First-principles data

InGaZnO4 in the amorphous state, In atom (bonded to 4 O; 3.28 Å from the defect) at an O vacancy holding one H (charge -1; as H on metal; the missing O was bonded to 2 Ga and 1 Zn; nearest metals Zn at 1.6 Å, Ga at 1.8 Å, Ga at 1.9 Å, Zn at 3.2 Å and In at 3.3 Å); HSE06 on r²SCAN geometries (remark: such values missed their lab check, which had only other elements; a learned potential made the glass; it may ionize in a larger cell; metals trap two of the electrons, and in HSE06 such forms are almost never as stable as charge +1); ¹¹⁵In NQCC (C_Q) -237 MHz